{"compound": "RuGaF6", "space_group": "R-3", "system": "(10-14) surface plane, F termination above F and GaRuF2, from the bulk band edges", "method": "hybrid DFT (HSE06)", "ionization potential [eV]": 8.38}
{"compound": "Cu2Ga2Te3Se", "space_group": "C2", "system": "(11-1) surface, ending in GaTe over CuTe, from the bulk band edges", "method": "r2SCAN+rVV10", "ionization potential [eV]": 4.87}
{"compound": "GaF3", "space_group": "R-3c", "system": "(01-12) surface, ending in half a plane of F over F and Ga, from the bulk band edges", "method": "DFT (r2SCAN)", "ionization potential [eV]": 12.11}
{"compound": "AlMg2CuSe4", "space_group": "I-42m", "system": "(110) surface plane, CuAlSe2 termination above Mg2Se2, from the bulk band edges", "method": "hybrid DFT (HSE06)", "ionization potential [eV]": 6.34}
{"compound": "Mg2Cd2Te3Se", "space_group": "C2", "system": "(100) surface, ending in Cd (out of MgCd) over 2 Te, MgCd and TeSe, from the bulk band edges", "method": "hybrid DFT (HSE06)", "ionization potential [eV]": 5.90}
{"compound": "Ag2SrBaSe2F2", "space_group": "P4mm", "system": "(100) surface plane, BaAgSeF termination above SrAgSeF, from the bulk band edges", "method": "DFT (r2SCAN)", "ionization potential [eV]": 3.91}
{"compound": "C3H6MnN4O4", "space_group": "Pca21", "system": "(010) surface plane, N termination above N and N, from the bulk band edges", "method": "hybrid DFT (HSE06)", "ionization potential [eV]": 7.60}
{"compound": "AlCsCl4", "space_group": "Pnma", "system": "(001) surface plane, Cl termination above Cl and CsCl2, from the bulk band edges", "method": "r2SCAN+rVV10", "ionization potential [eV]": 8.09}